At the DFT (PBEsol) level, a (1 0 0)-oriented Sr$_2$CuGaO$_3$S surface (P4/nmm, #129) (film thickness 5.8 Å) shows a workfunction of 3.26 eV.
At the DFT (PBEsol) level, a (1 1 0)-oriented ZrPt$_5$Zn$_4$ surface (P4/mmm, #123) (film thickness 4.1 Å) shows a workfunction of 4.55 eV.
At the hybrid DFT (HSE06) level, a thin film exposing the (001) face of NbNi$_2$ (thickness: approx. 11 Å, indexing: ordered cell, substitution: V for outermost Nb) shows a workfunction of 4.74 eV.
At the WC level, a (11$\bar{2}$0)-oriented Rb$_2$RhF$_6$ surface (P$\bar{3}$m1, #164) (film thickness 11.8 Å) shows a workfunction of 5.70 eV.